formula & symmetry & theory & remark & formation enthalpy [eV/atom] \\
\hline
cubic Al₃BN₄ & P4̄3m, No. 215 & r2SCAN+D3(BJ) & - & -1.33 \\
trigonal Ga₅InAs₆ & P3m1, No. 156 & PBE+D3(BJ) & - & -0.25 \\
monoclinic In₂B₄N₃P₃ & Cm, No. 8 & PBE+D3(BJ) & doubtful: it includes the strain energy of another functional's geometry & -0.09 \\
monoclinic SnCo₃Mo₃GeSi₂ & Pm, No. 6 & DFT (PBEsol) & - & -0.15 \\
trigonal B₂NAs & P3m1, No. 156 & SevenNet-0 (machine-learned potential) & doubtful: it includes the strain energy of another functional's geometry & 0.26 \\
trigonal GeGa₂Sb₂S₇ & P3m1, No. 156 & DFT (r2SCAN) & doubtful: it includes the strain energy of another functional's geometry & -0.38 \\
Mg3Zn2O5 & R-3m & DFT (PBE) & doubtful: it includes the strain energy of another functional's geometry & -2.33 \\
orthorhombic Ge₃Si₅ & Cmm2, No. 35 & DFT (LDA) & doubtful: it includes the strain energy of another functional's geometry & 0.01 \\
tetragonal MgKCsS₂ & P4̄m2, No. 115 & DFT (r2SCAN) & - & -1.03 \\
monoclinic Al₂LaRbAs₂ & Pm, No. 6 & DFT (PBE) & - & -0.49 \\
WMoIr3Al7 & P312 & DFT (r2SCAN) & doubtful: it includes the strain energy of another functional's geometry & -0.36 \\
rhombohedral Sn₂SeO₃ & R3̄m, No. 166 & SevenNet-l3i5 (machine-learned potential) & - & -1.13 \\